Crystal & Symmetry & Method & Result \\
\hline
Ba1 Cs1 F6 In1 & Imma, #74 & DFT-r2SCAN & electron effective mass mn* (density of states) 0.64 m₀; NC (300 K) 1.3e+19 cm^-3; energy distance from the lowest conduction band to the next 2.03 eV; hole mass 4.8 m₀; density-of-states mass md* for holes 13 m₀; effective density of states at the valence band edge at 300 K 1.2e+21 cm^-3 \\
Cl6 Cu2 K2 Tl1 & C2/m, #12 & r2SCAN+U+rVV10 & resistivity × MFP, worst axis 679 ×10⁻¹⁶ Ω m²; transport spin polarisation -100 % \\
As2 Co1 Ir1 Zr2 & Pm, #6 & DFT-r2SCAN & formation energy -0.95 eV atom⁻¹ \\
F6 Mo1 Zn1 & C2/m, #12 & r2SCAN+U & effective density of states at the valence band edge at 300 K 1.2e+20 cm^-3; energy separation to the next valence band of the same spin 0.19 eV; separation of the valence-band edges of the two spin channels 2.07 eV \\
Mg1 Mn2 O4 & Imma, #74 & r2SCAN+U & avg. Bader charge (Mg) 1.75 e; avg. Bader charge (Mn) 1.76 e; avg. Bader charge (O) -1.32 e \\
cubic antiperovskite Ni₃ZnN & - & DFT-r2SCAN & Ni 3d orbital occupancy per atom 8.8; centre of gravity of the occupied Ni 3d states with respect to the Fermi energy -1.97 eV; Zn 3d orbital occupancy per atom 10; centre of gravity of the occupied Zn 3d states with respect to the Fermi energy -7.42 eV; N 2p orbital occupancy per atom 4.3; centre of gravity of the occupied N 2p states with respect to the Fermi energy -6.93 eV \\
Ce2 Cu1 Rb1 Te4 & Cmcm, #63 & r2SCAN+rVV10 & absolute local spin moment on Ce including SOC 1.01 μ_B \\
C2 Cl1 Co1 Na3 O6 & Fd3̄, #203 & r2SCAN+U & effective mass of electrons 9.60 m₀ \\
Ba3Ag2Au & Cmmm & DFT-r2SCAN & elastic modulus c11 45.6 GPa; elastic modulus c12 20.7 GPa; elastic modulus c13 20.2 GPa; elastic modulus c22 45.4 GPa; elastic modulus c23 20.0 GPa; elastic modulus c33 44.7 GPa \\
C11H8Br2N4 & Cc & r2SCAN+rVV10 & formation energy 0.04 eV atom⁻¹ \\
Ca3 Na2 Pa1 S6 & C2/m, #12 & DFT-r2SCAN & Pa 6d orbital occupancy per atom 2.4; Pa 5f orbital occupancy per atom 1.8; band center ε_5f − E_VBM of occupied Pa states -1.25 eV; S 3p orbital occupancy per atom 5.1; band center ε_3p − E_VBM of occupied S states -3.35 eV \\
Al1 Au3 Pd4 & I4/mmm, #139 & DFT-r2SCAN & N(EF) including spin-orbit coupling 0.19 per eV per atom \\